First-principles data

We ran DFT-r2SCAN on a Zn atom (bonded to 4 O at 1.91 to 2.07 Å) in a-In–Ga–Zn–O with cation ratio In:Ga:Zn = 1:1:2 (quenched, defect-free, sample ID 2) (remark: such values missed their lab check; a learned potential made the glass) and found that its C_Q(⁶⁷Zn) is 21.2 MHz and its quadrupole asymmetry parameter η is 0.35.
We ran r²SCAN+rVV10 on the reaction HfCl4 → HfCl3* + Cl* on hydroxylated hexagonal La2O3(0001), with 10.0 OH per nm² (1.20 nm² cell) (remark: other bonds change too; the slab has a lower form; the surface has many forms, and lower ones may exist) and found that its Bader charge on the reacting La atom in the transition state is 2.14 e, its Bader charge on the reacting O atom in the transition state is -1.33 e, its Bader charge on the reacting Hf atom in the transition state is 2.62 e and its Bader charge on the reacting Cl atom in the transition state is -0.76 e.
When gaseous GaMe3(OH2) (name: aquatrimethylgallium) is calculated with B2GP-PLYP-D3(BJ)//ωB97X-D3(BJ) (remark: not checked against measurements; the ion is at best metastable; a dipole-bound anion wouldn't show in this basis), the adiabatic electron affinity (anion is a weakly bound complex of fragments) is -0.18 eV.
When the reaction MoH2* + H* → MoH* + H2* on Mo(111) is calculated with RPBE//rev-vdW-DF2 (remark: this method puts whole depositions too far uphill), the reaction energy with each species adsorbed separately is 1.02 eV.
When a slab of Pca2_1 HfO$_{2}$(111) in contact on both sides with the V face of short-circuited VN(111) electrodes (6 cation planes thick, rock-salt VN strained to fit the film, abrupt single-domain model, polarization counted from cubic fluorite, at the interface that the polarization points toward) is calculated with r²SCAN+rVV10 (remark: not checked against measurements; the electrode is strained by up to 7.3%; an electrode reconstructed), the 2D density of O(film)···V(electrode) close contacts is 17.8 per nm², the closest O(film)···V(electrode) contact is 2.06 Å, the ⟨d⟩ of O(film)–V(electrode) contacts is 2.18 Å, the 2D density of Hf(film)···V(electrode) close contacts is 37.9 per nm², the closest Hf(film)···V(electrode) contact is 2.69 Å and the ⟨d⟩ of Hf(film)–V(electrode) contacts is 3.25 Å.
When tetrakis(dimethylamido)hafnium adsorbed on a full inhibitor layer of 1,3-dimethylimidazol-2-ylidene (bound by IMe → C5H7N2* + ½ H2; 3.4 per nm²), less one molecule per cell, on clean W(110) (in-plane cell area 1.48 nm²) is calculated with optB88-vdW//r²SCAN+rVV10 (remark: not checked against measurements), the non-dissociative adsorption energy (negative if bound) is -1.18 eV.
When the Si–Si bond-breaking reaction in H2O solution between the HF$_{2}$⁻ anion and an edge SiHF-Si unit of the H-saturated Si10 cage representing a silicon (100) facet (plus 3 explicit H2O, etchant conc. 1 M, proceeding associatively) is calculated with ωB97M-V/C-PCM//B3LYP-D4 (remark: this method missed its lab check; no saddle was found, so a constrained structure stands in for it), the relative Gibbs energy of TS1 (Si-F formation, 25 °C, separated reactants taken as zero) is 53.4 kJ/mol.
When the aqueous cleavage of the In-O bond of [In(OH)3-OSi(OH)3]⁻ (a cluster model of a silicate of In) by F⁻ (1 M etchant, 3 more waters treated explicitly, bond from the metal to the incoming group forms first) is calculated with ωB97M-V/SMD//B3LYP-D4 (remark: this method missed its lab check; continuum solvation is poor at so high a charge; includes the metal's uptake of water; the metal may hold too few waters; forms with a further bridge, which can be much lower, were left out), the electronic energy of the reactant complex relative to the isolated reactants is -76.9 kJ/mol, the electronic energy of the first transition state (In-F bond formation) relative to the separated reactants is -57.7 kJ/mol, the ΔE$_{el}$(INT1, bond intact, new non-aqua ligand on the metal) vs. separated reactants is -81.2 kJ/mol, the TS2 electronic energy (2 × H transfer, vs. free reactants) is -34.8 kJ/mol, the electronic energy, with respect to the isolated reactants, of the second intermediate with the bond unbroken and a new group other than H2O bound to the metal centre is -51.4 kJ/mol and the relative electronic energy of TS3 (In-O scission, separated reactants set to zero) is -47.8 kJ/mol.
When CoMo$_{2}$B$_{2}$ (Immm, orthorhombic) ((110)-oriented single crystal, current in the (110) plane at 90° to [1$\bar{1}$1], completely diffuse boundary scattering at the surfaces) is calculated with r²SCAN + a Boltzmann size-effect model (remark: not checked against measurements; its bulk resistivity comes from a calculation that missed its lab check), the ρ$_{film}$ (5 nm, 295 K) is 31.6 uOhm cm, the ρ$_{film}$ (10 nm, 295 K) is 26.1 uOhm cm and the ρ$_{film}$ (20 nm, 295 K) is 23.4 uOhm cm.
When Pd on Si's site in 3C-SiC (F-43m) is calculated with DD-RSH-CAM, the d$_{min}$(Pd–C), q = -1 is 2.08 Å and the Pd dopant offset from the lattice site at q = -1 is 0.01 Å.
We ran r²SCAN on r²SCAN+rVV10 geometries on an m-ZrO$_{2}$ ($\bar{1}$01) slab in vacuum (P21/c, 8 cation layers) (substitutional NH on O sites, 1 per side per 35 Å² cell) (remark: not checked against measurements; sensitive to the arrangement of H) and found that its magnitude of the vacuum-level offset between the two faces is 0.00 eV.
We ran PBEsol + Boltzmann transport with a constant mean free path on Pd$_{4}$La$_{3}$ (R$\bar{3}$, rhombohedral) (cell and coordinates from the r²SCAN meta-GGA) (remark: the same calculation in r2SCAN missed its lab check; the mean Hall coefficient's sign depends on the scattering that is assumed; so anisotropic that a polycrystal's value can lie far from the mean) and found that its ordinary Hall coefficient for B ∥ a and ω$_{cτ}$ ≪ 1 at 295 K (R$_{H}$ < 0 for electrons) is -1.51 ×10⁻¹⁰ m³/C, its low-field ordinary Hall coefficient R$_{H}$ at 295 K for B ∥ c is 1.06 ×10⁻¹⁰ m³/C and its direction-averaged ordinary low-field Hall coefficient R$_{H}$ at 295 K (negative for electrons) is -0.655 ×10⁻¹⁰ m³/C.
We ran HSE06//r²SCAN+rVV10 on the reconstructed fluorinated wurtzite ZnO(10$\bar{1}$0) surface bearing F, after replacement of 0.7 O atoms per nm² with 2 F each (1.34 nm² slab cell) (remark: a rebuilt layer, which a real surface needn't reach) and found that its shift of the vacuum level from the unmodified surface, relative to the potential deep in the slab is -0.19 eV.
We ran rev-vdW-DF2//r²SCAN+rVV10 on the reaction Sc(NMe2)* + 2 F* → Sc vacancy + ScF2(NMe2)(g) at a top Sc atom (originally bonded to 5 F) on ScF3(100) at its fivefold site (1.62 nm² cell) (remark: not checked against measurements; a state may be metastable; the vacancy's form may be peculiar to r2SCAN+rVV10) and found that its energy change on desorption of the etch product is 5.05 eV.
When an Al monomer on Au(111) is calculated with transition-state theory on RPBE with r²SCAN+rVV10's prefactor (remark: the same calculation in r2SCAN+rVV10 missed its lab check on barriers; only a scale, as the barrier is under 3 kT), the Γ$_{hop}$ per path in the easiest direction at 25 °C is 4.8e+11 s⁻¹, the Γ$_{hop}$ per path in the easiest direction at 100 °C is 7.3e+11 s⁻¹, the Γ$_{hop}$ per path in the easiest direction at 250 °C is 1.2e+12 s⁻¹ and the Γ$_{hop}$ per path in the easiest direction at 400 °C is 1.5e+12 s⁻¹.
When a Ga monovacancy complexed with O on the As site in zinc blende GaAs (F$\bar{4}$3m, cubic) (charge 0, spin 1, about Cs symmetry, nucleus: As with 3 Ga at 2.44 to 2.47 Å, 3.61 Å from the atom with the most spin) is calculated with DD-PBE0 on HSE06 geometries (remark: the isotropic part lacks core polarization), the ⁷⁵As isotropic hyperfine coupling constant a$_{iso}$ is 212 MHz and the axial component T of the As-75 hyperfine tensor (A∥ = a$_{iso}$ + 2T) is 48.7 MHz.
We ran RPBE//r²SCAN+rVV10 on the reaction SiH3CH3(g) → SiH2CH3* + H* (dissociative adsorption) at the two atoms of one dimer (bare Ge and bare Ge) on otherwise H-covered Si(001)-2×1 (2.36 nm² cell) (remark: not checked against measurements) and found that its adsorption energy before reaction, E(adsorbed) − E(separated) is 0.04 eV and its reaction energy relative to the separated reactants is -1.03 eV.
We ran DFT-HSE06 on AlOs (Pm$\bar{3}$m, cubic) (remark: not checked against measurements) and found that its ρλ at constant λ is 5.62 ×10⁻¹⁶ Ω m².
We ran r²SCAN+rVV10 on a surface O atom (bonded to Si, and to W of the adsorbate; 0.4 Å below the adsorbate-free surface's top heavy atom) beside the adsorbed product of the step O-W(NtBu)2(NMe2)* + H2O → O-W(NtBu)2(OH)* + HNMe2 (earlier: W(NtBu)2(NMe2)2 binds at O-H and loses NMe2 as HNMe2) on (101) face of alpha-cristobalite SiO$_{2}$ carrying 4.9 hydroxyls per square nanometre as single silanols (adsorption density 0.61 nm⁻²) (remark: the product may have lower forms) and found that its bond distance R(O–Si) is 1.61 Å and its length of the O-W bond to the adsorbed species is 1.89 Å.
When the gas-phase reaction TeMeI → TeMe + I is calculated with a collision-limit estimate on CCSD(T)//PBE0-D3(BJ) (remark: not checked against measurements; spin-orbit coupling is treated only roughly), the log10 of the upper-bound first-order rate constant (s⁻¹) in the high-pressure limit at 200 °C is -2.4, the log10 of the upper-bound first-order rate constant (s⁻¹) in the high-pressure limit at 300 °C is 0.7 and the log10 of the upper-bound first-order rate constant (s⁻¹) in the high-pressure limit at 400 °C is 2.9.
We ran ωB97M-V//ωB97X-D3(BJ) on gas-phase fragmentation of the SiHF$_{2}$Br⁻ anion to SiHFBr⁻ and atomic fluorine (remark: not checked against measurements) and found that its dissociation energy D_0 is 4.57 eV.
When gaseous Co(SiCl3)(CO)4 (name: tetracarbonyl(trichlorosilyl)cobalt) is calculated with B2GP-PLYP-D3(BJ)//ωB97X-D3(BJ) (remark: not checked against measurements; the double hybrid and the other functionals disagree; spin-contaminated), the IP_ad is 10.06 eV, the vertical electron affinity EA_v is -0.77 eV, the electron affinity (adiabatic) is 0.12 eV and the VDE of the anion is 1.68 eV.
We ran RPBE + harmonic transition-state theory on diffusion of interstitial N in Ni (Fm$\bar{3}$m, cubic) (FM, p(N$_{2}$) = 1 bar, dilute-solution approximation, compound formation neglected) (remark: this method missed its lab check on diffusivities) and found that its base-10 logarithm of the permeability in atoms per meter per second at 100 °C is -13.9, its base-10 logarithm of the permeability in atoms per meter per second at 400 °C is 0.4 and its base-10 logarithm of the permeability in atoms per meter per second at 800 °C is 7.1.
We ran DFT-r2SCAN on an O atom (of a hydroxyl; neighbours Zn at 1.93 Å (which has 4 O), In at 2.25 Å (5 O), In at 2.33 Å (4 O); H at 0.973 Å; 0.97 Å from the defect) at interstitial H (charge -1; as a hydroxyl; nearest metals Zn at 2.4 Å, Ga at 2.6 Å, In at 2.6 Å, In at 2.9 Å and Zn at 3.2 Å) in InGaZnO$_{4}$ with an amorphous structure (remark: such values missed their lab check; a learned potential made the glass; it may ionize in a larger cell; metals trap two of the electrons, and in HSE06 such forms are almost never as stable as charge +1; includes a lasting rearrangement of the glass) and found that its ¹⁷O C_Q is -5.95 MHz and its quadrupole asymmetry parameter η is 0.53.
We ran HSE06 on r²SCAN+rVV10 geometries on charge-compensated Mo-doped polar orthorhombic HfO$_{2}$ (Pca2_1) with Mo on 12.5% and vacancies on 6.25% of the cation sites (no applied stress, one quasirandom Hf$_{26}$Mo$_{4}$O$_{64}$ supercell, single-domain homogeneous reversal, Pbcm-mediated, O crossing from one side of the cation planes to the other) (remark: not checked against measurements) and found that its switching barrier E$_{b}$ is 156.1 meV per formula unit.
We ran PBEsol on HSE06 geometries on the Ti interstitial in Si-I (charge +1, spin 3/2, about Td symmetry, nucleus: Si with 4 Si at 2.33 to 2.36 Å, 4.8 Å from the atom with the most spin, mean of 4 alike) (remark: the isotropic part lacks core polarization) and found that its isotropic HFCC of ²⁹Si is -7.69 MHz and its A$_{dip}$(²⁹Si) (A∥ = A$_{iso}$ + 2A_dip) is -0.40 MHz.
When the isolated neutral Co–Tl diatomic system (zero of energy at infinitely separated atoms, lowest electronic state obtained) is calculated with scalar-relativistic MP2 (remark: not checked against measurements; lacks spin-orbit coupling, which matters here), the two-body interaction energy at 1 Å separation is 182.7 eV, the two-body interaction energy at 1.1 Å separation is 118.0 eV, the two-body interaction energy at 1.2 Å separation is 76.99 eV, the two-body interaction energy at 2 Å separation is 0.185 eV, the two-body interaction energy at 2.2 Å separation is -0.718 eV and the two-body interaction energy at 2.4 Å separation is -1.289 eV.
When gaseous CH3CCl3⁺ (doublet, in loosely held pieces, cation of: 1,1,1-trichloroethane) is calculated with ωB97X-D3(BJ), the closest C-H distance is 1.089 Å, the interatomic distance d(C-C) is 1.467 Å and the closest C-Cl distance is 1.641 Å.
When the gas-phase dissociative ionization e⁻ + BH(NMe3) → B(NMe3)⁺ + H + 2 e⁻ is calculated with B2GP-PLYP-D3(BJ)//ωB97X-D3(BJ) (remark: not checked against measurements; a ground state's spin is unsure), the reaction threshold energy from thermochemistry at 0 K is 8.72 eV.
When Rh$_{3}$Nb (P6$_{3}$/mmc, hexagonal) (cell and coordinates from the r²SCAN meta-GGA) is calculated with HSE06 + Boltzmann transport with a constant relaxation time (remark: the same calculation in r2SCAN missed its lab check on Hall coefficients for a constant mean free path; may not be converged), the ordinary Hall coefficient for B ∥ a and ω$_{cτ}$ ≪ 1 at 295 K (R$_{H}$ < 0 for electrons) is 2.09 ×10⁻¹⁰ m³/C, the low-field ordinary Hall coefficient R$_{H}$ at 295 K for B ∥ c is 4.94 ×10⁻¹⁰ m³/C and the direction-averaged ordinary low-field Hall coefficient R$_{H}$ at 295 K (negative for electrons) is 3.04 ×10⁻¹⁰ m³/C.
When the surface reaction SiF2I2(ads) → SiFI2(ads) + F(ads) on C49-TiSi2(021) with Si termination (lattice parameters a < c < b) is calculated with optB88-vdW//rev-vdW-DF2 (remark: not checked against measurements), the reaction energy with each species adsorbed separately is -0.60 eV.
When F interstitial in amorphous In-Zn-O (In:Zn = 1:3) (fluoride site at q = -1, F–Zn bond lengths 2.09, 2.10 and 2.21 Å, E$_{F}$ at the CBM, referenced to ½F$_{2}$) is calculated with DFT-HSE06 (remark: a learned potential made the glass; not checked against measurements; one site in one model), the formation energy in charge state -1 is -2.76 eV.